Sc$_2$YN (R-3m), neutral V$_\text{Y}$ center, 36-atom cell
functional: DFT-LDA
average DOS within approximately ±0.4 eV of the Fermi level: 0.987 states/eV per atom